Within r²SCAN, LaNiO3 [Pnma] is found to have a largest local moment of 0.98 Bohr magnetons, a volume magnetization μ0M of 0.21 T, an absolute spin polarisation at the Fermi level of 100 % and a magnetic energy difference ΔE = E_other − EFM (lowest-energy other order) of 12 meV per magnetic atom.
Measurements on ZrO2 (phase not stated) find a formation enthalpy of -3.7 eV/atom (293 K). cubic zirconia [No. 225] was studied in r²SCAN, where its enthalpy of formation equals -3.70 eV atom⁻¹.
The (331) surface of TiVTc2 [Fm-3m] was studied in r²SCAN, where its γ_surf equals 3.13 J/m^2.
The (11-20) surface plane of cesium magnesium chloride (CsMgCl3) [No. 194] was studied in r2SCAN+rVV10, where its γ_surf equals 0.28 J/m^2.
LiCdInSe3 [No. 8] was studied in r2SCAN+rVV10, where its net magnetization equals 0.00 Bohr magnetons per atom.
Ga2SiSe [No. 122] was studied in HSE06, where its mean atomic volume equals 23.4 Å^3/atom.
Zr3SnC [No. 63] was studied in r²SCAN, where its enthalpy of formation equals -0.79 eV atom⁻¹.
The (221) surface plane of L12 LuAl3 was studied in r²SCAN, where its γ_surf equals 1.41 J/m^2.
Within r²SCAN, the (10-10) surface plane of LaCu5Sn [No. 194] is found to have a work function φ of 4.12 eV.
Be_i in BaSi4O9 [No. 150] was studied in the study of a defect (r2SCAN, against HSE06's band edges, with one trapped carrier's self-interaction removed), where its ΔEf of the defect at midgap under optimal growth conditions for its formation equals 0.95 eV and its interstitial E_f at EF = Eg/2 (elemental chemical potential) equals -0.76 eV.
Within r2SCAN+rVV10, KCuTe2 [P4/nmm] is found to have a D_calc of 5.19 g cm⁻³, an energy above the convex hull of competing phases of 12 meV per atom, a cohesive energy of the solid of 3.08 eV atom⁻¹ and a density of states at the Fermi level of 0.42 per eV per atom.
Ti6GaC [No. 148] was studied in PBEsol, where its bulk modulus equals 128 GPa.
The (102) surface of CuMg2InSe4 [I-42m] was studied in r²SCAN, where its γ_surf equals 0.50 J/m^2.
Within r²SCAN, V_Se (q = 0) in FeTeSe [No. 198] (Se-rich) is found to have a ΔEf of 1.64 eV.
The (02-1) surface of Fe5(PO4)4 [P-1] was studied in r²SCAN, where its γ_surf equals 0.65 J/m^2.
P_i in Co14Al [No. 136] was studied in r²SCAN, where its single-atom phosphorus binding energy in the host equals -0.68 eV, its ΔV_rel(P_i) equals 14.7 Å³ and its change in total magnetic moment of the cell on adding one P atom equals -1.71 Bohr magnetons.
Cs13Nb2In6As10 [No. 2] was studied in r2SCAN+rVV10, where its bulk modulus equals 17 GPa.
Within r²SCAN, the (0001) surface plane of CuGeAsSe [No. 160] is found to have an Ead of O using r²SCAN of 0.973 eV, a ΔE_ads(OOH) at the r²SCAN level of 4.13 eV and an E_ads(O) − E_ads(OOH) (r²SCAN) of -3.15 eV.
Within r2SCANh, B16SbAs8P7 [I-4] is found to have a mean atomic volume of 12.9 Å^3/atom.
Within r²SCAN, hexagonal tricobalt nitride is found to have a bulk modulus of 203 GPa.
Within r2SCAN+rVV10, CsKTe2 [No. 189] is found to have a net magnetization of 0.00 Bohr magnetons per atom.
Within r²SCAN, Ca8In3 [No. 2] (remark: the magnetic order is undecided) is found to have a largest local moment of 0.10 Bohr magnetons, a volume magnetization μ0M of 0.02 T and an absolute spin polarisation at the Fermi level of 38 %.
The (130) surface plane of TmAuAl2 [No. 63] was studied in r²SCAN, where its γ_surf equals 1.38 J/m^2.
YB2C2 [No. 127] was studied in PBEsol, where its D_calc equals 4.49 g cm⁻³, its energy above the convex hull of competing phases equals -23 meV per atom and its density of states at the Fermi level equals 0.18 per eV per atom.